Calculated properties

- dissociative ionization of gaseous SiOCl(OH) by electron impact to give SiOCl + OH⁺ + 2 e⁻: PBE0-D3(BJ)//ωB97X-D3(BJ) (remark: not checked against measurements) thermochemical threshold energy at 0 K 18.01 eV
- the gas-phase dissociative ionization e⁻ + Ta(O)Me2 → Ta(O)Me + CH3⁺ + 2 e⁻: PBE0-D3(BJ)//ωB97X-D3(BJ) (remark: not checked against measurements) thermochemical threshold energy at 0 K 13.35 eV
- electron attachment to an isolated AsH2(SH) molecule with dissociation into neutral AsH2 and the SH⁻ anion: CCSD(T)//ωB97X-D3(BJ) (remark: not checked against measurements) thermochemical threshold energy at 0 K 0.26 eV
- dissociative ionization of gas-phase TaClBr2 by electron impact to give TaBr2⁺ + Cl + 2e⁻: r2SCAN-D4//ωB97X-D3(BJ) (remark: not checked against measurements; a ground state's spin is unsure) thermochemical threshold energy at 0 K 12.34 eV
- gas-phase dissociative ionization e⁻ + TaCl3(OMe) → TaCl3 + OCH3⁺ (rearranged) + 2 e⁻: B2GP-PLYP-D3(BJ)//ωB97X-D3(BJ) (remark: not checked against measurements; a ground state's spin is unsure) thermochemical threshold energy at 0 K 11.80 eV
- gas-phase dissociative ionization e⁻ + SiF4(NHMe2) → SiF3(NHMe2) + F⁺ + 2 e⁻: r2SCAN-D4//ωB97X-D3(BJ) (remark: not checked against measurements) thermochemical threshold energy at 0 K 24.16 eV
- the gas-phase dissociative electron attachment e⁻ + NbOBr2 → NbBr2 + O⁻: r2SCAN-D4//ωB97X-D3(BJ) (remark: not checked against measurements) thermochemical threshold energy at 0 K 5.98 eV
- gas-phase dissociative electron attachment e⁻ + 4-MeOC6H4NH2 → C6H6N (SMILES Nc1cc[c]cc1) + OCH3⁻, parent molecule: 4-methoxyaniline: ωB97M-V//ωB97X-D3(BJ) (remark: not checked against measurements) thermochemical threshold energy at 0 K 2.84 eV
- gas-phase ion-pair formation e⁻ + Ir(C4H6) → Ir⁻ + 1,3-C4H6⁺ + e⁻, ligand: butadiene: CCSD(T)//ωB97X-D3(BJ) (remark: not checked against measurements; some of this molecule's thresholds have a large triples correction) thermochemical threshold energy at 0 K 9.66 eV
- the gas-phase ion-pair formation e⁻ + Sb(NMe2)2 → Sb(NMe2)⁺ + NMe2⁻ + e⁻: CCSD(T)//ωB97X-D3(BJ) (remark: not checked against measurements) thermochemical threshold energy at 0 K 8.38 eV
- gas-phase dissociative electron attachment e⁻ + Si(O)Me2 → Si(O)Me⁻ + CH3: r2SCAN-D4//ωB97X-D3(BJ) (remark: not checked against measurements) thermochemical threshold energy at 0 K 1.66 eV
- dissociative electron capture by gaseous BF2Cl to give BFCl⁻ and atomic fluorine: PBE0-D3(BJ)//ωB97X-D3(BJ) (remark: not checked against measurements) thermochemical threshold energy at 0 K 5.86 eV
- dissociative electron attachment to gas-phase InF(NH2) producing InF⁻ and NH2: ωB97M-V//ωB97X-D3(BJ) (remark: not checked against measurements) thermochemical threshold energy at 0 K 0.63 eV
- SiCl3SiCl2SiCl2 + Cl⁺ + 2e⁻ channel in the electron ionization of gas-phase Si3Cl8, parent molecule: octachlorotrisilane: PBE0-D3(BJ)//ωB97X-D3(BJ) (remark: not checked against measurements) thermochemical threshold energy at 0 K 17.42 eV
- ZrF(NH2) + F⁺ + 2e⁻ channel in the electron ionization of gas-phase ZrF2(NH2): PBE0-D3(BJ)//ωB97X-D3(BJ) (remark: not checked against measurements; a ground state's spin is unsure) thermochemical threshold energy at 0 K 24.30 eV
- the gas-phase dissociative ionization e⁻ + Fe(CO)3(SMe2) → Fe(CO)3 + Me2S⁺ + 2 e⁻: PBE0-D3(BJ)//ωB97X-D3(BJ) (remark: not checked against measurements; a ground state's spin is unsure) thermochemical threshold energy at 0 K 9.72 eV
- gas-phase dissociative ionization e⁻ + WOCl4(PMe3) → WCl4(PMe3)⁺ + O + 2 e⁻: r2SCAN-D4//ωB97X-D3(BJ) (remark: not checked against measurements) thermochemical threshold energy at 0 K 12.97 eV
- gas-phase ion-pair formation e⁻ + Rh(dmae) → Rh⁻ + dmae⁺ (rearranged) + e⁻, dmae: 2-dimethylaminoethoxo: ωB97M-V//ωB97X-D3(BJ) (remark: not checked against measurements; a ground state's spin is unsure; spin-contaminated; an atom's spin-orbit lowering may be too small) thermochemical threshold energy at 0 K 7.25 eV
- ZnI + F⁺ + 2e⁻ channel in the electron ionization of gas-phase ZnFI: PBE0-D3(BJ)//ωB97X-D3(BJ) (remark: not checked against measurements) thermochemical threshold energy at 0 K 22.35 eV
- gas-phase dissociative ionization e⁻ + SiH3Me → SiH3⁺ + CH3 + 2 e⁻: CCSD(T)//ωB97X-D3(BJ) (remark: not checked against measurements) thermochemical threshold energy at 0 K 11.82 eV
- non-resonant production of the Ta⁺/Br⁻ ion pair by electron impact on gaseous TaBr: PBE0-D3(BJ)//ωB97X-D3(BJ) (remark: not checked against measurements; includes a large, rough spin-orbit shift; a ground state's spin is unsure; an atom's spin-orbit lowering may be too small) thermochemical threshold energy at 0 K 7.77 eV
- gas-phase ion-pair formation e⁻ + WOF4(OMe2) → WOF4⁻ + Me2O⁺ + e⁻: r2SCAN-D4//ωB97X-D3(BJ) (remark: not checked against measurements) thermochemical threshold energy at 0 K 8.29 eV
- dissociative ionization of gaseous Mo(CF3)Cl5 by electron impact to give MoCl5 + CF3⁺ + 2 e⁻: PBE0-D3(BJ)//ωB97X-D3(BJ) (remark: not checked against measurements) thermochemical threshold energy at 0 K 9.32 eV
- the gas-phase dissociative ionization e⁻ + GaMe2(OH2) → GaMe2⁺ + H2O + 2 e⁻: PBE0-D3(BJ)//ωB97X-D3(BJ) (remark: not checked against measurements) thermochemical threshold energy at 0 K 6.19 eV
- dissociative electron capture by gaseous CuClBr to give CuBr⁻ and atomic chlorine: B2GP-PLYP-D3(BJ)//ωB97X-D3(BJ) (remark: not checked against measurements; the double hybrid and the other functionals disagree) thermochemical threshold energy at 0 K 0.44 eV
- the gas-phase dissociative ionization e⁻ + AlMe2(SMe) → AlMe2⁺ + SMe + 2 e⁻: ωB97M-V//ωB97X-D3(BJ) (remark: not checked against measurements) thermochemical threshold energy at 0 K 10.00 eV
- electron attachment to an isolated SiH(OH)2 molecule with dissociation into neutral SiH(OH) and the OH⁻ anion: r2SCAN-D4//ωB97X-D3(BJ) (remark: not checked against measurements) thermochemical threshold energy at 0 K 2.54 eV
- gas-phase dissociative ionization e⁻ + Al(EtCp)Me → Al(EtCp) + CH3⁺ + 2 e⁻: PBE0-D3(BJ)//ωB97X-D3(BJ) (remark: not checked against measurements) thermochemical threshold energy at 0 K 11.13 eV
- electron-induced dipolar dissociation of gaseous MgF(OH) into MgF⁺ and OH⁻: CCSD(T)//ωB97X-D3(BJ) (remark: not checked against measurements) thermochemical threshold energy at 0 K 10.73 eV
- gas-phase dissociative ionization e⁻ + InH2Ph → InHPh + H⁺ + 2 e⁻: B2GP-PLYP-D3(BJ)//ωB97X-D3(BJ) (remark: not checked against measurements) thermochemical threshold energy at 0 K 16.54 eV
- gas-phase dissociative electron attachment e⁻ + CH2=CMeCOOMe → CH3OC(O)CCH2⁻ + CH3, parent molecule: methyl methacrylate: PBE0-D3(BJ)//ωB97X-D3(BJ) (remark: not checked against measurements) thermochemical threshold energy at 0 K 2.63 eV
- SiHBr2 + I⁺ + 2e⁻ channel in the electron ionization of gas-phase SiHBr2I: PBE0-D3(BJ)//ωB97X-D3(BJ) (remark: not checked against measurements) thermochemical threshold energy at 0 K 13.39 eV